We ran PBEsol on Ag₂In₅ (space group C2/m) and found that its mean distance d_avg of the 6 nearest atoms from the Ag site is 2.922 Å.